First-principles data

[PBEsol ΔSCF on r2SCAN+rVV10 geometries] Si(100)-(2×1), with one H on each dimer atom, surface Si atom (bonded to H and 2 Si, and to O of the adsorbate; 0.1 Å above the adsorbate-free surface's top heavy atom) beside reacted Co(CO)3(NO) (inserted into a surface Si-Si bond), coverage 0.85 per nm² (remark: its lab check passed, but had no case like this; other products may be lower): silicon 2p3/2 ionisation energy referred to the adsorbate-free surface's vacuum level after calibration against a single measured line = 104.91 eV, Si 2p3/2 CLS relative to the substrate component = 0.92 eV
[HSE06 ΔSCF on r2SCAN+rVV10 geometries] dried a-SiO2 with strained, exposed Si atoms and 1.4 free OH groups per nm², surface Si atom (bonded to 4 O, and to O of the adsorbate; 1.0 Å below the adsorbate-free surface's top heavy atom) beside intact adsorbed H2O2, coverage 0.69 × 10¹⁴ cm⁻² (remark: its lab check passed, but had no case like this; one small patch, and a learned potential made the glass; the surface is metastable, as it has a lower form): silicon 2p3/2 ionisation energy referred to the adsorbate-free surface's vacuum level after calibration against a single measured line = 109.56 eV, Si 2p3/2 CLS relative to the substrate component = 0.71 eV